Calculated properties

## Sn2WO7 (space group P21, No. 4)
r2SCAN+rVV10 results
formation energy: -2.08 eV/atom

## Sn2Sb3 (space group R-3m)
r2SCAN+rVV10 results
volume: 28.6 Å³/atom

## LaHfNbO5 (space group P42/m, No. 84)
r2SCAN results
volume: 13.5 Å³/atom

## MoNi3As3 (space group Pmm2, No. 25)
r2SCAN+rVV10 results
density: 8.53 g/cm³
energy above competing phases: 41 meV/atom
cohesive energy: 4.56 eV/atom
states at Fermi level: 0.46 per eV per atom

## Pd2In (space group Pnma)
r2SCAN+rVV10 results
bulk modulus: 156 GPa

## TaGa6 (space group P4/mmm, No. 123)
the learned potential PET-MAD, at its own relaxed structure and not DFT's results
volume in a learned potential, at its own relaxed structure: 16.85 Å³ per atom
formation energy in a learned potential, at its own relaxed structures: -0.066 eV per atom
energy above rivals in a learned potential, at its own relaxed structures: 70 meV per atom

## Cs35Au36 (space group Pmm2, No. 25)
r2SCAN results
volume: 39.8 Å³/atom

## V4AlC4 (001) (space group I4/m, No. 87)
PBEsol results
surface energy: 1.76 J/m2

## Nb4Mn8AlSn3 (110) (space group Pm-3m, No. 221)
r2SCAN+rVV10 results
surface energy: 1.78 J/m2

## Y2HfSi (space group I4/mcm)
r2SCAN results
largest atomic moment: 0.27 μB
magnetisation: 0.00 T
size of the spin polarisation at Fermi level: 0.00 %
lead of parallel spins over the best other order: -23 meV per magnetic atom

## Bi2CoMnO6 (space group C2/c, No. 15)
r2SCAN+U results
gain of the lowest order found, collinear or not, over the try's own: 0.0 meV per magnetic atom
gain of a non-collinear order with the crystal held: 0.0 meV per magnetic atom
gain of a non-collinear order over the lowest collinear one: 0.0 meV per magnetic atom
gain of a non-coplanar order over the lowest flat or collinear one: 0.0 meV per magnetic atom
lead of the lowest order, collinear or not, over parallel spins: 0.0 meV per magnetic atom
magnetisation with spins free to turn: 0.59 T

## CsAsTe (310) (space group I-4, No. 82)
r2SCAN+rVV10 results
remark: perhaps lowered by a distortion
surface energy: 0.16 J/m2

## ThIrCu (space group Pnma, No. 62)
r2SCAN results
calculated band gap: 0.00 eV

## Y2PtAl (space group Amm2, No. 38)
r2SCAN results
shear modulus: 22 GPa
Young's modulus: 60 GPa

## Fr4SnTe4 (space group P-43m)
r2SCAN+rVV10 results
density: 5.50 g/cm³
energy above competing phases: 60 meV/atom

## Ni2SbTe (11-21) (space group P-6m2, No. 187), spin-restricted
r2SCAN results
surface energy: 0.68 J/m2

## TiCF7 (space group P21/c, No. 14)
r2SCAN+U+rVV10 results
net magnetic moment: 0.00 μB/atom

## ScBi (scandium monobismuthide) (space group P63/mmc, No. 194)
r2SCAN+rVV10 results
volume: 27.3 Å³/atom

## V8Si3O16 (space group P-4m2)
r2SCAN+U results
shear modulus: 83 GPa
Young's modulus: 213 GPa

## Th2CoC2 (space group I4/mmm, No. 139)
r2SCAN+rVV10 results
lead of parallel spins over the best other order: -26 meV per magnetic atom

## Fe3TeI4 (space group Pc)
r2SCAN+U+rVV10 results
formation energy: -0.24 eV/atom

## PbGe2O6 (space group P21212, No. 18)
HSE06 results
calculated band gap: 1.88 eV

## ScHfGe2N5 (space group P-1, No. 2)
r2SCAN results
calculated least direct gap: 2.98 eV

## AgIn6Ti16Se32 (space group R3m, No. 160)
r2SCAN results
remark: the magnetic order is undecided
largest atomic moment: 1.14 μB
magnetisation: 0.03 T
lead of parallel spins over the best other order: -5 meV per magnetic atom